α-quartz SiO2(0001) slab with geminal silanols at 9.7 per nm², band of the bend of OH bonded to Si (the higher in wavenumber of 2 such; 3 modes per cell) at the reacting site after the step O-H* + HfCl4 → O-HfCl3* + HCl, cell covering 1.4 square nanometres
functional: r²SCAN+rVV10
remark: such values missed their lab check in r2SCAN+rVV10; the product may have lower forms
intensity-weighted ⟨ν̃_harm⟩: 1049 cm-1
harmonic wavenumber after deuteration (H → D): 768 cm-1

vacancy-compensated Ho-doped Hf0.5Zr0.5O2 (monoclinic, P21/c) with 12.5% Ho on cation sites and 3.12% vacancies on O sites, fully relaxed Hf14Zr14Ho4O62 supercell, one special quasi-random structure
functional: hybrid DFT (HSE06)
remark: not checked against measurements; 4f levels left out
computed band gap (counting any defect levels): 5.21 eV

bare monoclinic ZrO2(-111), W atom (in F4W; bonded to 4 F, and to 2 O of the surface) of the adsorbed product of the step WF5* → WF4* + F* (earlier: WF6 dissociates at its bond to F), coverage 0.75 per nm²
functional: r²SCAN ΔSCF on r²SCAN+rVV10 geometries
remark: not checked against measurements; the product may have lower forms; less sure for a transition metal in a compound
W 4f7/2 binding-energy shift excluding final-state relaxation, relative to W coordinated to 6 F in gaseous WF6: -2.58 eV

aluminium nitride, Ir(Al), charge -1, spin 3/2, about C3v symmetry, nucleus: Al with 4 N at 1.88 to 1.90 Å, 5.3 Å from the atom with the most spin, mean of 6 alike
functional: PBEsol on HSE06 geometries
quadrupole coupling constant CQ(²⁷Al): 1.79 MHz
Voronoi spin population of the atom: 0.002 electrons

short-circuited SrRuO3/PbTiO3/SrRuO3 (001) capacitor with a tetragonal P4mm film and RuO2-terminated electrodes, t = 17 cation planes, PbO termination, cubic SrRuO3 perovskite electrodes at the film's in-plane lattice constant, abrupt monodomain slab, complete Ca substitution of the film's top terminal cation plane
functional: PBEsol on r²SCAN+rVV10 geometries
remark: not checked against measurements
energy asymmetry between the polar states, E(Pup) − E(P_down): -0.09 J m-2

solid Fe(C6H12NS2)3 (C6H12NS2 has SMILES CCN(C(=S)[S-])C(C)C), P21/c molecular crystal with 4 formula units in the primitive unit cell
functional: PBE0-D4//rev-vdW-DF2
remark: the same calculation in rev-vdW-DF2 missed its lab check on differences between like compounds
electronic sublimation energy (no vibrational corrections): 185.5 kJ mol⁻¹
approximate solid-to-gas enthalpy change at 298 K (static energy change − 2RT): 180.5 kJ mol⁻¹
D4 dispersion contribution to the static sublimation energy: 193.9 kJ mol⁻¹

ZrO2:(V,N) in the polar Pca2₁ phase, 3.12% cation-site V and 1.56% anion-site N, unstressed, a single quasi-random Zr31VO63N supercell, uniform P reversal in which polar and spacer layers trade places
functional: HSE06 on r²SCAN+rVV10 geometries
remark: not checked against measurements
switching barrier Eb: 37.5 meV per formula unit

SiBrCl3(ads) → SiBrCl2(ads) + Cl(ads) on C54-TiSi2(131) (Si/Ti termination, a < b < c)
functional: optB88-vdW//rev-vdW-DF2
remark: the same calculation in rev-vdW-DF2 missed its lab check
activation energy (Ea) relative to the adsorbed reactant state: 0.02 eV
transition-state energy referenced to the vapor-phase reactant: -1.01 eV

gaseous Zn(SiCl3)Cl, name: chloro(trichlorosilyl)zinc
functional: G0W0@ωB97X-D3(BJ)//ωB97X-D3(BJ)
remark: not checked against measurements
binding energy of occupied level 8 counted down from the HOMO, degenerate levels counted once: 14.8 eV
binding energy of occupied level 9 counted down from the HOMO, degenerate levels counted once: 17.6 eV
binding energy of occupied level 10 counted down from the HOMO, degenerate levels counted once: 18.4 eV
binding energy of occupied level 11 counted down from the HOMO, degenerate levels counted once: 18.6 eV
binding energy of occupied level 12 counted down from the HOMO, degenerate levels counted once: 24.7 eV
binding energy of occupied level 13 counted down from the HOMO, degenerate levels counted once: 25.5 eV

GaEt3 on bare Al(111), coverage 0.91 per nm², reacted: split into GaC4H10 (on Al) and C2H5 (on Al), 1 Ga-C bond opened
functional: r²SCAN+rVV10
remark: this method missed its lab check; other products may be lower
adsorption energy with surface reaction, referenced to the gas-phase molecule (exothermic negative): -0.96 eV

solid In(C13H30N3S)(Me)2 (C13H30N3S has SMILES CC(C)(C)N=S(C)(=NC(C)(C)C)[N-]C(C)(C)C), hypothetical P21/c molecular crystal with the packing of its Al counterpart, primitive cell with Z = 8, disorder represented by an ordered model
functional: r²SCAN+rVV10//rev-vdW-DF2
remark: the same calculation in rev-vdW-DF2 missed its lab check on differences between like compounds; the real compound may be bridged, and far less volatile
electronic sublimation energy (no vibrational corrections): 113.8 kJ mol⁻¹
approximate solid-to-gas enthalpy change at 298 K (static energy change − 2RT): 108.8 kJ mol⁻¹

amorphous In-Zn-O with In:Zn = 1:3, Zn atom (bonded to 5 O at 1.96 to 2.16 Å), quenched, defect-free, sample ID 6
functional: r²SCAN with semicore states
remark: such values missed their lab check; a learned potential made the glass
zinc-67 quadrupolar coupling C_Q: 26.5 MHz

aqueous [MoO(C3H2O4)(OH)(H2O)2], distorted octahedral, doublet, ligand bound by 2 carboxyl O; ligand, in any protonation state: malonate
functional: B3LYP-D4/C-PCM with no outer waters
harmonic wavenumber of the highest-frequency mode: 3831 cm-1

cubic carborundum [F-43m], As_Si at the Si core of the Lomer edge dislocation, Burgers vector 1/2⟨110⟩, line along ⟨110⟩, glide plane (001), core structure: 5/7 ring, one defect per 12.3 Å of line
functional: DFT (r2SCAN)
remark: this method missed its lab check in Si; the crystal between the cell's cores is strongly sheared
dislocation binding energy of the defect with charge +1, positive if attractive: 0.78 eV

In-Ga-Zn oxide (amorphous, 2:3:1 metal atomic ratio), O atom (bonded to 1 In and 2 Ga at 1.85 to 2.23 Å), quenched, defect-free, sample ID 4
functional: LAK on r²SCAN geometries
remark: such values missed their lab check; a learned potential made the glass
NQCC C_Q for ¹⁷O: 4.28 MHz

cubic yttrium sesquioxide, Ni(Y), charge 0, spin 1/2, on the Y site with 6 O at a mean 2.28 Å, about Ci symmetry, nucleus: O with 3 Y at 2.20 to 2.25 Å and 1 Ni at 2.33 Å, 2.33 Å from the atom with the most spin, mean of 2 alike
functional: r²SCAN on HSE06 geometries
remark: in a test radical the isotropic part was over 25% off the all-electron value
Fermi contact hyperfine coupling a_iso of ¹⁷O: -41.0 MHz
¹⁷O anisotropic hfi parameter (A∥ − a)/2: -13.9 MHz

gas-phase dissociation SnCl3(hfac)⁺ → SnCl2(hfac) + Cl⁺, hfac: hexafluoroacetylacetonato
functional: ωB97M-V//ωB97X-D3(BJ)
remark: not checked against measurements
dissociation energy (T = 0 K): 6.50 eV

hydroxylated monoclinic HfO2(-111), with 2.3 terminal OH and 2.3 bridging OH per nm², band of the Si-H stretch of SiH bonded to Hf and two O (one mode per cell) at the reacting site after the step O-H* + SiH3(NSi2H6) → O-SiH3* + disilazane, 1.3 nm² cell
functional: rev-vdW-DF2
remark: not checked against measurements; the product may have lower forms
IR intensity per cell from the dynamic dipole normal to the surface: 51 km/mol

Ru [P63/mmc], Cu-H pair (Cu on Ru's site and interstitial H), 96-site supercell, 1.89 Å apart, sharing 4 host neighbours, H beside 5 Ru
functional: DFT (r2SCAN)
V_rel(pair) − ΣV_rel(isolated defects): -0.1 Å3
maximum host-atom displacement: 0.04 Å
partial charge on copper from Bader analysis: 0.12 e
nearest Cu–Ru separation: 2.61 Å
off-centre shift of copper relative to its lattice site: 0.05 Å
partial charge on hydrogen from Bader analysis: -0.22 e

a regular Ge-Ge bond with added O near the interface of GeO2 on Ge(001), 1.1 Å into the Ge from interface 1
functional: HISS
remark: one site in one model; shallow levels aren't counted
defect charge stable across the Ge bandgap: 0.00 e

O diffusion along the Σ7 (321)[-111] symmetric tilt grain boundary in fcc Cu
functional: DFT-PBEsol
remark: the same calculation in r2SCAN missed its lab check
energy penalty for substitutional occupancy by O relative to its most stable state there: 0.10 eV
energy difference between interstitial O and the most stable state of O there: 0.00 eV

adsorbate-free Ge(100) with buckled Ge-Ge dimers in a p(2×2) arrangement, surface Ge atom (bonded to 2 Ge, and to O of the adsorbate; 0.8 Å below the adsorbate-free surface's top heavy atom) beside adsorbed atomic O, coverage 0.78 × 10¹⁴ cm⁻²
functional: r²SCAN on r²SCAN+rVV10 geometries
remark: a bond of the surface opens; less sure, as electrons probably drifted into a level that the hole pulls down
Bader atomic charge q(Ge) in the core-hole final state, hole charge counted: 0.56 e

diamond cubic Si [Fd-3m], Au on Si's site next to Ga on Si's site, charge 0, spin 1, about C3v symmetry, nucleus: Si with 4 Si at 2.34 to 2.36 Å, 3.91 Å from the atom with the most spin, mean of 6 alike
functional: PBEsol on HSE06 geometries
remark: the ground state is unsure
Voronoi spin population of the atom: 0.037 electrons

perovskite KNbO3, (110) film at +2% biaxial strain, space group Cm, pseudocubic axes a ≤ b, single domain at 0 K and fixed strain
functional: r²SCAN+rVV10 with PBEsol's Born charges and ε∞
remark: this method missed its lab check; functionals give different space groups; the cell is polar, so this may be a frozen ferroelectric's response; one mode may be slightly unstable
out-of-plane differential permittivity averaged over fields from −1 to +1 MV/cm: 42.4
induced out-of-plane polarisation at a field of 1 MV/cm, in the stiffer sense: 3.65 μC/cm²
ESD (1 MV/cm, field normal to film, stiffer sense): 1.84 J/cm³

2H-molybdenum(IV) selenide [P6_3/mmc], Au(Mo), Δμi = 0 for all elements, relative to the elemental phases
functional: hybrid DFT (HSE06)
remark: a hybrid suits this metal reservoir poorly; not checked against measurements
formation energy for EF in the middle of the band gap: 5.81 eV
favored charge state for the Fermi level at the gap center: -1 e
ΔEf(q = +1) with the Fermi energy at the VBM: 5.65 eV
ΔEf(q = 0) with the Fermi energy at the VBM: 5.88 eV
ΔEf(q = -1) with the Fermi energy at the VBM: 6.51 eV

the reaction Co(iPr-dad)2* → Co(CH3CH(CH3)NCHCNCH(CH3)CH3)(iPr-dad)* + H* on Co/Si-terminated CoSi(100) precovered with 10.2 H per nm², 1.56 nm² cell, iPr-dad: 1,4-diisopropyl-1,4-diazabutadiene
functional: optB88-vdW//rev-vdW-DF2
remark: the same calculation in rev-vdW-DF2 missed its lab check on clean surfaces' barriers; any barrier to entering the layer is left out
transition-state energy referenced to the vapor-phase reactant: 0.11 eV

reaction Rh(CH2CHCH2)(CO)2* → Rh(CH2CHCH2)(CO)* + CO* on Si-terminated MnP-type RhSi(011) (axes b < a < c) precovered with 7.6 CH3 per nm², 1.58 nm² of surface per periodic cell
functional: r²SCAN+rVV10//rev-vdW-DF2
remark: the same calculation in rev-vdW-DF2 missed its lab check on clean surfaces' barriers; the barrier may be far too high, as the path may not begin at the reactant's lowest pose; the layer rearranges into a higher form than its reference, and a lower one may exist; the search may have missed a lower arrangement of the layer; the clean surface's value is doubtful
ETS(covered) − ETS(clean), both relative to the gas phase: 2.42 eV

gallium mononitride, N(i)–Fe(Ga) pair, charge 0, spin 2, about Cs symmetry, nucleus: Ga with 4 N at 1.94 to 1.96 Å, 3.16 Å from the atom with the most spin, mean of 2 alike
functional: hybrid DFT (HSE06)
nuclear quadrupole coupling constant (NQCC) of gallium-69: -4.90 MHz
asymmetry parameter η: 0.73
Voronoi spin population of the atom: 0.009 electrons
spin-up minus spin-down s occupation in the atom's PAW sphere: 0.002 electrons
p-orbital spin population in the atom's PAW sphere: 0.004 electrons
d contribution to the site's PAW-sphere spin magnetisation: 0.003 electrons

breaking of the Sc-N bond in a cluster model of ScN, Sc(OH)2(H2O)-NHSc(OH)2(H2O), on reaction with HCl in the aqueous phase, via initial addition of the incoming ligand to the metal, 1 M etchant as a preformed complex, 3 added explicit waters
functional: LC-ωPBE-D3(BJ)/SMD//B3LYP-D4
remark: this method missed its lab check; the metal has fewer neighbors than in many solids, so may react far more easily than its film; the metal may hold too few waters; ωB97M-V's barriers on metals are below measured ones; forms with a further bridge, which can be much lower, were left out
log10 of the per-bond transition state theory rate in s⁻¹ at 25 °C with 1 M preformed etchant complex: 1.5

Si0.5Ge0.5(100)-2×1 with 1 ML of Cl (one on every dimer atom), C atom (in C2H5; bonded to 2 H and C, and to Ge of the surface) of reacted GaEt3 (split into C4H10ClGa (with Cl from the slab, on Cl) and C2H5 (on Ge)), coverage 0.82 × 10¹⁴ cm⁻²
functional: r²SCAN+rVV10
remark: one random arrangement of the alloy; other products may be lower
C–H bond length: 1.09 Å
C-C bond distance: 1.52 Å
d(C–Ge_surf): 1.98 Å
Δz above the uppermost heavy atom of the adsorbate-free surface: 0.0 Å

gallium monoarsenide, V(Ga)–O(As) pair, total magnetic moment 1 μB for q = -1 and 0 μB for q = -2
functional: DD-r²SCAN
remark: such values missed their lab check
PL FWHM (0 K, electron capture, initial charge -1): 0.15 eV
FWHM at 0 K of the luminescence from hole capture by a centre of charge -2: 0.08 eV

rock salt Al0.67Sc0.33N with Zn on 4.17% of the cation sites and Hf on 4.17% of the cation sites, stress-free, one quasi-random Al28Sc16Hf2Zn2N48 cell
functional: HSE06 on r²SCAN+rVV10 geometries
remark: the same calculation in r2SCAN+rVV10 missed its lab check
E − Ewz: 102.9 meV per formula unit